* Ru2NbCN2 (Amm2, no. 38): LDA density of electronic states g(E) within roughly 0.2 eV on either side of the Fermi level 0.610 states/eV per atom
* Al2BiSbTe4 (P2/m): HSE06 density of electronic states g(E) within roughly 0.2 eV on either side of the Fermi level 0.356 states/eV per atom
* ZnIrBa2N (P4/mmm, no. 123), +2% strain along the [110] axis, no transverse cell relaxation: PBEsol density of electronic states g(E) within roughly 0.2 eV on either side of the Fermi level 0.463 states/eV per atom, energy relative to the unstrained structure 2.073 meV/atom, uniaxial stress (+ tensile, − compressive) 1.302 GPa
* ordered In0.2Ga0.8Bi (I-4m2, no. 119), in the InGa4Sb5 lattice: HSE06 density of electronic states g(E) within roughly 0.2 eV on either side of the Fermi level 0.016 states/eV per atom
* TaW4 (R-3m): LDA density of electronic states g(E) within roughly 0.2 eV on either side of the Fermi level 0.396 states/eV per atom
* Hf3ZrC2N2 (Cmmm): mBEEF density of electronic states g(E) within roughly 0.2 eV on either side of the Fermi level 0.222 states/eV per atom
* ordered Ba0.5Ca0.5CdAg (P-3m1, no. 164): LDA density of electronic states g(E) within roughly 0.2 eV on either side of the Fermi level 0.627 states/eV per atom
* NbAuLi (Cmme): BLYP (remark: doubtful: it relaxed to a cell whose proportions differ from the given one's by over 8%) density of electronic states g(E) within roughly 0.2 eV on either side of the Fermi level 0.582 states/eV per atom